First-principles data

Task: estimate the PBEsol result for lead hafnium ruthenium oxide (Pb2HfRuO6) [Fm-3m].
Answer: magnetization M 0.2 μB per atom